DFT results

Formula	Space group	Case	Theory	Result
HfSb3 (hafnium antimonide)	Cmcm	-	HISS	density of states within about 0.4 eV of the Fermi level 0.310 states/eV per atom
CrPd2Au	P4/mmm	-	optB88-vdW	density of states within about 0.4 eV of the Fermi level 0.944 states/eV per atom; spin polarisation near the Fermi level 66.29 %; largest spin moment on one atom 3.279 μB
Mg2Ni3B (magnesium nickel boride)	R-3m	neutral Mg vacancy (V_{Mg}), 24 atoms/cell	PBEsol	density of states within about 0.4 eV of the Fermi level 0.554 states/eV per atom
Ti2MoSi2 (titanium molybdenum silicide)	P4/mbm	-	LDA	density of states within about 0.4 eV of the Fermi level 0.525 states/eV per atom
ZrCoSiGe	R3m	substitutional As impurity at the Si site (As_{Si}), 12.5% As substitution	r²SCAN	density of states within about 0.4 eV of the Fermi level 0.519 states/eV per atom
Sc5SbTe4	I4/m	neutral Sc vacancy (V_{Sc}) (next to 2 Sb and 4 Te), 30 atoms/cell	HSE06	density of states within about 0.4 eV of the Fermi level 0.485 states/eV per atom
SnGe4 (tin germanide)	Cm	substitutional Al impurity at the Sn site (Al_{Sn}) (site 1 of 2), site fraction 1/6	r2SCAN+D3(BJ)	density of states within about 0.4 eV of the Fermi level 0.136 states/eV per atom
Ni-Cu-Al compound Ni4Cu3Al7	Amm2	substitutional Ge impurity at the Al site (Ge_{Al}) (site 2 of 7), 14.3% Ge substitution	HSE06	density of states within about 0.4 eV of the Fermi level 0.200 states/eV per atom
RhCu2Al4	Cmmm	neutral Al vacancy (12-fold site), 42-atom cell	vdW-DF	density of states within about 0.4 eV of the Fermi level 0.262 states/eV per atom
AlGa2PAs2	C2/m	-	LDA	density of states within about 0.4 eV of the Fermi level 0.463 states/eV per atom
Ru-Co-Ni compound RuCo2Ni	P3m1	neutral Ru-on-Co antisite (Ru_{Co}) (next to 9 Co and 3 Ru), 36 atoms/cell	r2SCAN+rVV10	density of states within about 0.4 eV of the Fermi level 1.032 states/eV per atom; spin polarisation near the Fermi level -28.43 %; net spin moment of the cell 37.25 μB; largest spin moment on one atom 1.994 μB
Mg-Ag-Zn compound MgAg5Zn	P4/mmm	neutral Ag vacancy (V_{Ag}) (12-fold site), 28 atoms/cell	mBEEF	density of states within about 0.4 eV of the Fermi level 0.308 states/eV per atom
FeB-type TiSi	Pnma	-	AM05	density of states within about 0.4 eV of the Fermi level 0.410 states/eV per atom
Hf-Zr-Ag compound HfZrAg	P4/nmm	-	r²SCAN	density of states within about 0.4 eV of the Fermi level 0.881 states/eV per atom
Nb-Cu compound Nb4Cu3	Cmmm	substitutional Fe impurity at the Cu site (Fe_{Cu}), site fraction 1/12	HISS	density of states within about 0.4 eV of the Fermi level 0.673 states/eV per atom
Fe-Co-Pt compound Fe13Co2Pt	P4/mmm	-	optB88-vdW	density of states within about 0.4 eV of the Fermi level 0.790 states/eV per atom; spin polarisation near the Fermi level -12.01 %; largest spin moment on one atom 2.592 μB